Computed values

PBE+D3 run on cubic magnesium germanide (remark: of the electrons alone, at long wavelengths) finished: RI = 3.98, birefringence Δn = 0.000 [observed: refractive index = 3.73]
revPBE run on Cs2W3O9(TeO3) [P6_3, no. 173] (remark: of the electrons alone, at long wavelengths) finished: RI = 2.00, birefringence Δn = 0.221
r2SCAN0 run on SrGa2O4 [P21/c] (remark: of the electrons alone, at long wavelengths) finished: RI = 1.71, birefringence Δn = 0.0355
PBE0 run on LiGaO2 [Pna21] (remark: of the electrons alone, at long wavelengths) finished: RI = 1.72, birefringence Δn = 0.0286 [observed: refractive index = 1.7343 (single crystal, at 600 nm, least principal value)]